First-principles data

Calculations on rhombohedral Ag₂TeI₆ in R-3, No. 148 with LDA yield a modulus of rigidity (Hill average) of 9.78 GPa, a polycrystalline Young's modulus (Hill) of 25.71 GPa, an elastic tensor component C11 of 42.84 GPa, an elastic tensor component C12 of 18.31 GPa and an elastic tensor component C13 of 15.98 GPa.
With PET-OMAD-S (machine-learned potential), we obtain for tetragonal Al₂Ru₄NbTi in P4/mmm, No. 123 a modulus of rigidity (Hill average) of 111.8 GPa, a polycrystalline Young's modulus (Hill) of 285.8 GPa, an elastic tensor component C11 of 362.1 GPa, an elastic tensor component C12 of 149.0 GPa, an elastic tensor component C13 of 133.0 GPa and an elastic tensor component C33 of 380.1 GPa.
Calculations on monoclinic TlNa₂CsCl₄ in P2/m, No. 10 with PET-OMat-S (machine-learned potential) yield a modulus of rigidity (Hill average) of 8.66 GPa, a polycrystalline Young's modulus (Hill) of 22.40 GPa, a ν (Hill average) of 0.293, a longitudinal wave velocity of the polycrystalline aggregate of 2.879 km s⁻¹, a polycrystalline shear wave velocity of 1.557 km s⁻¹ and a θD^el of 165.6 K.
With SevenNet-0 (machine-learned potential), we obtain for KIrF6 in R-3m a modulus of rigidity (Hill average) of 3.41 GPa, a polycrystalline Young's modulus (Hill) of 9.58 GPa, an elastic tensor component C11 of 19.33 GPa, an elastic tensor component C12 of 16.21 GPa, an elastic tensor component C13 of 10.80 GPa and an elastic tensor component C33 of 36.37 GPa.